DFT results

With harmonic transition-state theory on r2SCAN+rVV10//rev-vdW-DF2, we obtain for the bond scission of adsorbed CH3CHCH2 that gives CH3CHCH* and H* on ruthenium (10-15) (remark: the same calculation in rev-vdW-DF2 missed its lab check on barriers) a log10 of the forward rate coefficient in s⁻¹ at 200 °C of 8.1, a log10 of the forward rate coefficient in s⁻¹ at 300 °C of 9.0, a log10 of the forward rate coefficient in s⁻¹ at 400 °C of 9.6, a log10 of the backward rate constant in site⁻¹ s⁻¹ at 300 °C and unit coverages of 6.9 and a log₁₀ of the surface reaction probability per collision from the gas phase at 300 °C of 0.0. Calculations on Zn(C2H5)2* → Zn(C2H5)* + C2H5* on Mo(110) with harmonic transition-state theory on RPBE//rev-vdW-DF2 (remark: the saddle has no imaginary mode on a rigid slab; it probably has a faster way to split) yield a log10 of the forward rate coefficient in s⁻¹ at 200 °C of 13.0, a log10 of the forward rate coefficient in s⁻¹ at 300 °C of 13.1, a log10 of the forward rate coefficient in s⁻¹ at 400 °C of 13.1, a log10 of the backward rate constant in site⁻¹ s⁻¹ at 300 °C and unit coverages of 5.8 and a log₁₀ of the surface reaction probability per collision from the gas phase at 300 °C of -0.3.